Simulation summary

AgNiTe [P4/nmm] by r²SCAN -> enthalpy of formation -0.02 eV per atom
La2 Ni4 Sb1 Sn3 [P4̄m2] by r²SCAN -> reflectance trough wavelength 440 nm, R_min at the reflectivity dip 37 %